Computed values

Mg_In (site 2 of 2) in In2Al3PAs4 (space group No. 160) (1-in-8 replacement) was studied in r2SCAN (remark: doubtful: the moment doesn't fit the electron count, so bands are partly filled on this k-mesh), where its net spin moment of the cell equals 0.556 μB and its largest spin moment on one atom equals 0.061 μB.
Within PBEsol, a (110) film of Ca2Pd2In3 (about 8 Å thick (on the ordered crystal's own axes), with Sr for the outermost Ca) is found to have a mean distance to the nearest neighbour of 2.761 Å, a height between the outermost atoms of 7.122 Å and a distance from a replaced site to the nearest atom of the rest of the film of 3.200 Å.
A free-standing 2D crystal of MnPdO4 (space group No. 12) (2L) was studied in PBEsol+DMFT (remark: not the ground state), where its largest lasting moment of a d shell in the paramagnet equals 2.946 μB and its largest instantaneous moment of a d shell equals 3.147 μB.
Within PET-OMAD-S (machine-learned potential), Ga_Ge (site 6 of 8) in Ge8SSe5Te2 (space group No. 6) (1-in-16 replacement) (remark: doubtful: it includes the strain energy of another functional's geometry) is found to have a substitution energy of -0.04 eV.
Neutral V_Al (next to 6 Al and 6 Nb) in Nb3WAl2C2 (space group No. 156) (cell size N_atoms = 32) was studied in HSE06, where its density of states within about 0.4 eV of the Fermi level equals 0.357 states/eV per atom.
Within HSE12s, BaMg(110) (space group No. 123) (slab thickness = 12.2 Å) is found to have a density of states within about 0.2 eV of the Fermi level of 0.909 states/eV per atom.
Ti2Nb5Mo(100) (space group No. 139) (slab thickness = 11.4 Å) was studied in PBEsol, where its work function equals 4.63 eV.
Within PBEsol, Hf2MnRh(110) (space group No. 123) (slab thickness = 4.5 Å) is found to have a work function of 3.93 eV.